{"compound": "Ni2CoNb3Si3", "space_group": "No. 156", "system": "using the Hf3CoNi2Si3 cell parameters", "method": "r2SCAN meta-GGA", "mean NN distance [angstrom]": 2.447, "mean first-shell distance ⟨R⟩ for the Nb site [angstrom]": 2.669}
{"compound": "Mo3V5", "space_group": "No. 123", "system": "uniaxial [001] strain of +2.4%, laterally clamped", "method": "r2SCAN meta-GGA", "mean NN distance [angstrom]": 2.649, "shortest bond length from Mo to its first coordination sphere [angstrom]": 2.643, "longest Mo–X distance (X = first-shell neighbor) [angstrom]": 2.669}